La6SbAs2Se3 (C2/m) by r2SCAN+rVV10 => resistivity times mean free path along worst axis 26.5 ×10⁻¹⁶ Ω m²